Computed values

Crystal & Space group & Case & Functional & Calculated smallest direct gap [eV] \\
\hline
indium gallium telluride InGaTe3 & #9 & (010) facet, 6.4 Å thick film & HSE06 & 1.416 \\